{"formula": "gas-phase reaction Ti(NMe2)2(OiPr)2 → Ti(NMe2)(OiPr)2 + NMe2", "xc": "PBE0-D3(BJ)", "Ti-N distance to the leaving ligand in the reactant [Å]": 1.899, "total Wiberg-Mayer bond order to the leaving ligand": 0.95, "relaxed force constant of the bond that breaks [N/m]": 314, "Bader charge on the leaving ligand in the reactant [e]": -0.52, "electronic dissociation energy to unrelaxed fragments [kJ/mol]": 348}
{"formula": "gas-phase reaction TiH(NMe2)3 → TiH(NMe2)2 + NMe2", "xc": "PBE0-D3(BJ)", "Ti-N distance to the leaving ligand in the reactant [Å]": 1.880, "total Wiberg-Mayer bond order to the leaving ligand": 1.03, "relaxed force constant of the bond that breaks [N/m]": 323, "Bader charge on the leaving ligand in the reactant [e]": -0.49, "electronic dissociation energy to unrelaxed fragments [kJ/mol]": 368}
{"formula": "gas-phase reaction TiCl(NH2)3 → TiCl(NH2)2 + NH2", "xc": "PBE0-D3(BJ)", "Ti-N distance to the leaving ligand in the reactant [Å]": 1.872, "total Wiberg-Mayer bond order to the leaving ligand": 1.12, "relaxed force constant of the bond that breaks [N/m]": 346, "Bader charge on the leaving ligand in the reactant [e]": -0.50, "electronic dissociation energy to unrelaxed fragments [kJ/mol]": 386}
{"formula": "the gas-phase reaction TiCl3(NHiPr) → TiCl3 + NHiPr", "xc": "PBE0-D3(BJ)", "Ti-N distance to the leaving ligand in the reactant [Å]": 1.823, "total Wiberg-Mayer bond order to the leaving ligand": 1.24, "relaxed force constant of the bond that breaks [N/m]": 399, "Bader charge on the leaving ligand in the reactant [e]": -0.33, "electronic dissociation energy to unrelaxed fragments [kJ/mol]": 352}